We ran WC on SrAgCu(11-20) (P-6m2) (13.4 Å film) and found that its D(E) averaged from about 0.2 eV below to about 0.2 eV above EF is 0.385 states/eV per atom.
We ran HSE12 on Au₈Ag₃Al₂(010) (Cmmm) (7.5 Å film) and found that its D(E) averaged from about 0.2 eV below to about 0.2 eV above EF is 0.189 states/eV per atom.
We ran OFR2 on a sheet of Ta2S (P4/nmm) (1 layer) and found that its D(E) averaged from about 0.2 eV below to about 0.2 eV above EF is 0.699 states/eV per atom.
When MnAgZn(110) (P4/nmm) (7.9 Å film) is calculated with optPBE-vdW, the D(E) averaged from about 0.2 eV below to about 0.2 eV above EF is 0.813 states/eV per atom.
We ran HSE06 on Nb₄Ru (C2/m) and found that its D(E) averaged from about 0.2 eV below to about 0.2 eV above EF is 0.593 states/eV per atom.
When the (11-20) surface of InSn (P-6m2) (19.4 Å film) is calculated with LDA (remark: doubtful), the D(E) averaged from about 0.2 eV below to about 0.2 eV above EF is 0.586 states/eV per atom.
We ran PBEsol on AuAl(010) (Pnma) (3.5 Å film) (remark: doubtful) and found that its D(E) averaged from about 0.2 eV below to about 0.2 eV above EF is 0.461 states/eV per atom.
We ran HSE12s on MnNiCu₂(100) (I4/mmm) (5.3 Å film) and found that its D(E) averaged from about 0.2 eV below to about 0.2 eV above EF is 0.294 states/eV per atom, its near-EF spin polarization is -12.52 % and its max. atomic spin moment ms is 4.454 Bohr magnetons.
We ran HSE06 on the (100) surface of Mg4Ag3 (I4/mmm) (6.6 Å film) and found that its D(E) averaged from about 0.2 eV below to about 0.2 eV above EF is 0.231 states/eV per atom.
When MnFe₂Ni (P3m1) is calculated with PBEsol, the D(E) averaged from about 0.2 eV below to about 0.2 eV above EF is 1.241 states/eV per atom, the mean Fermi speed is 2.623 10⁵ m/s, the near-EF spin polarization is -14.02 %, the Hill shear modulus is 141.4 GPa, the Young's modulus (Voigt–Reuss–Hill average) is 358.1 GPa and the second-order elastic constant C11 is 467.1 GPa.
We ran PBEsol on RuIrCo₄ (Amm2) and found that its D(E) averaged from about 0.2 eV below to about 0.2 eV above EF is 1.056 states/eV per atom, its near-EF spin polarization is -14.47 %, its Hill shear modulus is 134.2 GPa, its Young's modulus (Voigt–Reuss–Hill average) is 345.8 GPa, its max. atomic spin moment ms is 1.578 Bohr magnetons and its isotropic Poisson ratio (VRH) is 0.288.
We ran mBEEF on the (10-10) surface of ScOsGe (P-62m) (12.0 Å film) and found that its D(E) averaged from about 0.2 eV below to about 0.2 eV above EF is 0.468 states/eV per atom.
We ran AM05 on the (110) surface of Cu4Zn5 (I4/mmm) (11.2 Å film) (remark: doubtful) and found that its D(E) averaged from about 0.2 eV below to about 0.2 eV above EF is 0.242 states/eV per atom.
We ran optB88-vdW on Zr₆CuTe₂(10-10) (P-62m) (6.6 Å film) and found that its D(E) averaged from about 0.2 eV below to about 0.2 eV above EF is 1.516 states/eV per atom.
When the (100) surface of BaIrCu (C2/m) (21.2 Å film) is calculated with r2SCAN, the D(E) averaged from about 0.2 eV below to about 0.2 eV above EF is 0.337 states/eV per atom.
We ran PBEsol on the (11-20) surface of HfZr2NbN4 (R3m) (7.9 Å film) and found that its D(E) averaged from about 0.2 eV below to about 0.2 eV above EF is 0.484 states/eV per atom.
We ran SOGGA on ScPtNiSn (F-43m) and found that its D(E) averaged from about 0.2 eV below to about 0.2 eV above EF is 0.585 states/eV per atom and its mean Fermi speed is 4.605 10⁵ m/s.
We ran PBEsol on La₃V₂N₆(101) (I4/mmm) (11.4 Å film) and found that its D(E) averaged from about 0.2 eV below to about 0.2 eV above EF is 0.291 states/eV per atom.
We ran optB86b-vdW on SrMg₂PtGe (I4mm) and found that its D(E) averaged from about 0.2 eV below to about 0.2 eV above EF is 0.444 states/eV per atom.
When the (11-20) surface of Ru5Ni2 (R-3m) (5.3 Å film) is calculated with r2SCAN, the D(E) averaged from about 0.2 eV below to about 0.2 eV above EF is 1.337 states/eV per atom.
When a (100)-oriented film of CeCoGeH (about 10 Å thick) is calculated with PBEsol, the D(E) averaged from about 0.2 eV below to about 0.2 eV above EF is 2.011 states/eV per atom.
We ran PBEsol on Pt₃Cu₂In(010) (Cmmm) (18.1 Å film) and found that its D(E) averaged from about 0.2 eV below to about 0.2 eV above EF is 0.387 states/eV per atom.
When Ru₂Ir₃Co₂ (C2/m) is calculated with vdW-DF-cx, the D(E) averaged from about 0.2 eV below to about 0.2 eV above EF is 1.245 states/eV per atom, the near-EF spin polarization is -1.86 % and the max. atomic spin moment ms is 1.117 Bohr magnetons.
We ran PBEsol on a (010)-oriented film of MgPd₃P (about 8 Å thick (on the ordered crystal's own axes), with Hg for the outermost Mg) and found that its D(E) averaged from about 0.2 eV below to about 0.2 eV above EF is 0.567 states/eV per atom.
When La₅Ga₂(001) (C2/c) (8.7 Å film) is calculated with r2SCAN (remark: doubtful: the cells may differ in a second way, such as a distortion that only some of them made, so their differences needn't come from the stated change), the D(E) averaged from about 0.2 eV below to about 0.2 eV above EF is 1.156 states/eV per atom.
We ran PBEsol on Co₂Ag₂Cu(11-20) (R3m) (6.6 Å film) and found that its D(E) averaged from about 0.2 eV below to about 0.2 eV above EF is 0.966 states/eV per atom, its near-EF spin polarization is -64.09 % and its max. atomic spin moment ms is 1.851 Bohr magnetons.
When CaZn₂AlSi (I-4m2) is calculated with PBEsol, the D(E) averaged from about 0.2 eV below to about 0.2 eV above EF is 0.186 states/eV per atom.
We ran PBEsol on HfV₂WN₂ (P4mm) and found that its D(E) averaged from about 0.2 eV below to about 0.2 eV above EF is 0.543 states/eV per atom.
We ran BEEF-vdW on a (10-10)-oriented film of CoNiGe (about 11 Å thick (on the ordered crystal's own axes)) (remark: doubtful) and found that its D(E) averaged from about 0.2 eV below to about 0.2 eV above EF is 0.947 states/eV per atom, its near-EF spin polarization is -31.02 % and its max. atomic spin moment ms is 1.262 Bohr magnetons.
We ran PBEsol on Ti₃V₂C₅(010) (C2/m) (8.4 Å film) and found that its D(E) averaged from about 0.2 eV below to about 0.2 eV above EF is 0.267 states/eV per atom.
We ran OFR2 on the (110) surface of TiRhCoZn (F-43m) (10.4 Å film) and found that its D(E) averaged from about 0.2 eV below to about 0.2 eV above EF is 0.615 states/eV per atom.
We ran BEEF-vdW on HfTa₂Nb₂(10-11) (R-3m) (11.7 Å film) and found that its D(E) averaged from about 0.2 eV below to about 0.2 eV above EF is 1.472 states/eV per atom.